DFT results

With PBEsol, we obtain for the (11-20) facet of lithium gallium telluride (LiGaTe2) in #160 (6.5-Å-thick slab) an E_surf of 0.25 J m⁻².

With PBE+D4, we obtain for the (001) facet of rock-salt AlN (16.2-Å-thick slab) (remark: doubtful: it includes the strain energy of another functional's geometry) an E_surf of 2.00 J m⁻².

With PBE, we obtain for the (111) facet of β-Mg2Si (14.6-Å-thick slab) (remark: doubtful: it includes the strain energy of another functional's geometry) an E_surf of 0.61 J m⁻².

With PBE, we obtain for the (100) facet of copper cobalt oxide (Cu2CoO3) in #59 (3.8-Å-thick slab) (remark: not the ground state) an E_surf of 0.42 J m⁻².

With EAM (force field), we obtain for the (110) facet of Pt-Al compound PtAl in #123 (9.0-Å-thick slab) an E_surf of 0.97 J m⁻².

Calculations on the (110) facet of nickel silicide (Ni2Si) in #225 (9.4-Å-thick slab) with PBE yield an E_surf of 1.55 J m⁻².

With PET-MAD-S 1.6 (machine-learned potential), we obtain for the (11-20) facet of SrHfSbBi in #160 (8.5-Å-thick slab) an E_surf of 0.76 J m⁻².

With PW91, we obtain for the (0001) facet of A-type Sc2O3 (16.6-Å-thick slab) (remark: doubtful: it includes the strain energy of another functional's geometry) an E_surf of 0.34 J m⁻².

Calculations on the (001) surface of Ni3Sn2Bi2 in C2/m (5.2 Å film) with r2SCAN yield an E_surf of 0.24 J m⁻².

With optB88-vdW, we obtain for the (101) facet of strontium cobalt arsenide (SrCo2As2) in #139 (7.4-Å-thick slab) (remark: doubtful: it includes the strain energy of another functional's geometry) an E_surf of 1.20 J m⁻².

With MEAM (force field), we obtain for the (10-10) facet of Co-Cu compound CoCu in #164 (8.6-Å-thick slab) an E_surf of 1.59 J m⁻².

Calculations on the (001) surface of HfTa2Ge6 in C222 (13.7 Å film) with PBEsol yield an E_surf of 2.15 J m⁻².

With LDA, we obtain for the (001) surface of rock-salt GeC in Fm-3m (4.3 Å film) (remark: doubtful: it includes the strain energy of another functional's geometry) an E_surf of 1.11 J m⁻².

With WC, we obtain for the (110) facet of rock-salt PbS (4.2-Å-thick slab) (remark: doubtful: it includes the strain energy of another functional's geometry) an E_surf of 0.34 J m⁻².

Calculations on the (001) facet of palladium antimonide (PdSb2) in #205 (6.5-Å-thick slab) with PET-MAD-S 1.6 (machine-learned potential) yield an E_surf of 0.67 J m⁻².

With LDA, we obtain for the (11-20) surface of 2H-CuInO2 in P63/mmc (8.3 Å film) (remark: doubtful: it includes the strain energy of another functional's geometry) an E_surf of 1.11 J m⁻².

With r2SCAN, we obtain for the (10-10) surface of TaW2 in P-3m1 (7.9 Å film) (remark: doubtful: it includes the strain energy of another functional's geometry) an E_surf of 3.62 J m⁻².

Calculations on the (010) facet of gold oxide (Au2O3) in #43 (12.8-Å-thick slab) with PBE (remark: doubtful: it includes the strain energy of another functional's geometry) yield an E_surf of 1.11 J m⁻².

Calculations on the (11-20) facet of ordered In0.5Al0.5N in #160 (9.9-Å-thick slab) with r2SCAN yield an E_surf of 1.56 J m⁻².

Calculations on the (111) facet of Mg-Bi compound Mg3Bi in #221 (15.8-Å-thick slab) with PBEsol+D3(BJ) (remark: doubtful: it includes the strain energy of another functional's geometry) yield an E_surf of 0.84 J m⁻².

With PBE, we obtain for the (10-11) surface of Cu2Al3 in R-3m (7.3 Å film) an E_surf of 1.03 J m⁻².

With PBE, we obtain for the (100) facet of beta-Ga2O3 (17.9-Å-thick slab) (remark: doubtful: it includes the strain energy of another functional's geometry) an E_surf of 0.41 J m⁻².

With r2SCAN, we obtain for the (100) facet of gallium aluminum arsenide (Ga2AlAs3) in #44 (6.0-Å-thick slab) an E_surf of 0.81 J m⁻².

With PBEsol, we obtain for the (001) facet of Co-Cu compound CoCu5 in #10 (6.2-Å-thick slab) an E_surf of 1.69 J m⁻².

With PET-OMat-S (machine-learned potential), we obtain for the (10-10) facet of Ti3CN2 in #164 (10.5-Å-thick slab) an E_surf of 3.00 J m⁻².

With PBEsol, we obtain for the (10-10) surface of AuCuSb2 in P-3m1 (3.7 Å film) an E_surf of 0.41 J m⁻².

Calculations on the (100) facet of Ti-W compound Ti2W3 in #12 (6.4-Å-thick slab) with EAM (force field) yield an E_surf of 2.71 J m⁻².

With LDA, we obtain for the (0001) facet of α-quartz SiO2 in #152 (9.1-Å-thick slab) (remark: doubtful: it includes the strain energy of another functional's geometry) an E_surf of 2.62 J m⁻². Experiment gives SiO2 (quartz, P3121) a mean surface energy of 0.78 J/m² (powder).

Calculations on the (110) facet of B2 MgPd (9.0-Å-thick slab) with PBEsol yield an E_surf of 1.36 J m⁻².

With PBE, we obtain for the (11-20) facet of ferroelectric LiTaO3 in #161 (10.3-Å-thick slab) (remark: doubtful: it includes the strain energy of another functional's geometry) an E_surf of 1.14 J m⁻².

With PET-OMat-S+D3(BJ) (machine-learned potential), we obtain for the (11-20) facet of ordered Ga0.4In0.6As in #160 (6.3-Å-thick slab) an E_surf of 0.69 J m⁻².

Calculations on the (010) facet of ordered Hf0.5Ti0.5Ge in #38 (7.6-Å-thick slab) with LDA (remark: doubtful: it includes the strain energy of another functional's geometry) yield an E_surf of 1.95 J m⁻².